Computed values

PBE+D3(BJ) predicts that monoclinic ZrSn2Se6 [C2/m, no. 12] has a density of states within about 0.2 eV of the Fermi level of 0.136 states/eV per atom.
DFT-PBEsol predicts that WMoSi4 [C2/m] has a density of states within about 0.2 eV of the Fermi level of 0.089 states/eV per atom.
DFT-PBE gives the (010) surface of Pd2Pt4Ge3 [Amm2] (11.5 Å film) (remark: doubtful: the k-mesh, or the interpolation on it, may be too coarse) a density of states within about 0.2 eV of the Fermi level of 0.335 states/eV per atom.
DFT-PBE gives a tetragonal Fe2CoPd(1 1 0) slab [P4/mmm, no. 123] (film 5.8 angstroms in thickness) a density of states within about 0.2 eV of the Fermi level of 0.701 states/eV per atom, a spin polarisation near the Fermi level of -60.47 % and a largest spin moment on one atom of 3.007 μB.
DFT-r2SCAN predicts that an orthorhombic TaWN2(1 0 0) slab [Pmn21, no. 31] (film 4.6 angstroms in thickness) has a density of states within about 0.2 eV of the Fermi level of 0.312 states/eV per atom.
BLYP predicts that a tetragonal WAl4(1 1 0) slab [I4/m, no. 87] (film 9.3 angstroms in thickness) has a density of states within about 0.2 eV of the Fermi level of 0.481 states/eV per atom.
DFT-PBE gives the (10-10) surface of PtTe2 [P-3m1] (10.5 Å film) a density of states within about 0.2 eV of the Fermi level of 0.340 states/eV per atom.
PW91 gives orthorhombic HfPtGe2 [Pmn21, no. 31] a density of states within about 0.2 eV of the Fermi level of 0.366 states/eV per atom.
DFT-PBE predicts that the (100) surface of NbW2 [I4/mmm] (6.4 Å film) has a density of states within about 0.2 eV of the Fermi level of 0.929 states/eV per atom.
DFT-PBEsol gives a FeB-type YNi(0 0 1) slab [Pnma, no. 62] (film 8.2 angstroms in thickness) a density of states within about 0.2 eV of the Fermi level of 0.761 states/eV per atom.
DFT-PBEsol gives a monoclinic VNbO4(0 1 0) slab [P21/c, no. 14] (film 9.4 angstroms in thickness) a density of states within about 0.2 eV of the Fermi level of 0.420 states/eV per atom, a spin polarisation near the Fermi level of 93.69 % and a largest spin moment on one atom of 1.437 μB.
PW91 gives the (100) surface of Cu2NiSn [Pmmn] (8.6 Å film) a density of states within about 0.2 eV of the Fermi level of 0.492 states/eV per atom.